Calculated properties

When ordered Ga0.625Al0.375Te0.125Se0.875 (P3m1, No. 156) (-1.5% equibiaxial strain in (0001)) is calculated with LC-ωPBE, the calculated bandgap energy is 5.24 eV.
We ran HSE06+D3 on C10H6Al2F4N4 (C2/m) (on the lattice of C10H6Ga2F4N4) and found that its calculated Eg (direct) is 5.026 eV.
When Hg2TlNaSb2 (P-3m1, No. 164) is calculated with vdW-DF2, the E_f is -0.04 eV/atom.
When LuLiNaSbS4 (P2/m, No. 10) is calculated with revTPSS (remark: doubtful), the average electron effective mass is 0.40 mₑ.
When BiAg6Au2 (Immm, No. 71) is calculated with AM05 (remark: doubtful: the k-mesh, or the interpolation on it, may be too coarse), the D(E) averaged from about 0.2 eV below to about 0.2 eV above EF is 0.261 states/eV per atom.
When W3Se2Te4 (P-6m2, No. 187) (-1% equibiaxial strain in (0001)) is calculated with rev-vdW-DF2, the E_strain is 2.759 meV atom⁻¹ and the average in-plane normal stress (+ tensile, − compressive) is -1.780 GPa.
When NiSn2F6 (P-3, No. 147) (ferromagnetically ordered) is calculated with rVV10, the atomic volume is 13.7 Å³/atom.
When orthorhombic TaLaO4 (uniaxial ε_[100] = +3%, ε⊥ = 0) is calculated with r2SCAN, the average electron effective mass is 1.29 mₑ.